DFT results

In the lab, unstrained SrTiO3 (perovskite) shows a band gap of 3.2 eV (approximate value). With GW (G0W0 from LDA), we obtain for SrTiO3 in P4mm (+1.6% biaxial strain in the (001) plane, other dimensions held) a theoretical bandgap energy of 3.37 eV.

With HSE06@PBE, we obtain for AlIn2GaO6 in R3 a theoretical bandgap energy of 3.77 eV.

Calculations on SrZrO3 in Pnma with HSE06@PBE yield a theoretical bandgap energy of 5.72 eV.

Calculations on cubic perovskite PbTiO3 (started as Pm-3m) with HSEsol yield a theoretical bandgap energy of 2.65 eV.

With GGA-PBEsol, we obtain for In2NP in P3m1 (+1.6% uniaxial strain along [1-100], other dimensions held) a theoretical bandgap energy of 0.00 eV.

With HSE, we obtain for a 2D sheet of CdCl2 (-1% biaxial strain in its plane) a theoretical bandgap energy of 5.54 eV.

Calculations on CdHgSSe in R3m (-1.5% biaxial strain in the (0001) plane) with GGA-PBEsol yield a theoretical bandgap energy of 0.00 eV.

Calculations on Li3NbS4 in P-43m (+2.25% biaxial strain in the (001) plane, other dimensions held) with GW (G0W0 from PBE) yield a theoretical bandgap energy of 5.11 eV.

Calculations on Au2ZnSnS4 in I-42m with HSE yield a theoretical bandgap energy of 0.28 eV.

Calculations on CoNiGe2 in Pmc21 (+0.75% biaxial strain in the (100) plane) with GGA-PBE yield a theoretical bandgap energy of 0.00 eV.

With GGA-PBEsol, we obtain for Pt6Ge2Si in P-6 a theoretical bandgap energy of 0.00 eV.

Calculations on Y3In2Al3N8 in Cm with HSE06@PBE yield a theoretical bandgap energy of 2.38 eV.

Measurements on unstrained TaV2 (C-15, Fd-3m) find a band gap of 0 eV (a metal, no gap). Calculations on C15 Laves phase TaV2 (+2% uniaxial strain along [001], other dimensions held) with GGA-PBEsol yield a theoretical bandgap energy of 0.00 eV.

Experiment gives unstrained Sn (α (gray tin), Fd-3m) a band gap of 0.0 eV (zero-gap). Calculations on alpha-Sn in Fd-3m (+1% biaxial strain in the (001) plane, other dimensions held) with PBE+D3(BJ) yield a theoretical bandgap energy of 0.00 eV.

With PBE+D3(BJ), we obtain for In2Ga2SSe3 in P3m1 (-2% biaxial strain in the (0001) plane) a theoretical bandgap energy of 0.89 eV.

With GGA-PBEsol, we obtain for alpha-LiH2N (-4.5% biaxial strain in the (110) plane) a theoretical bandgap energy of 3.46 eV.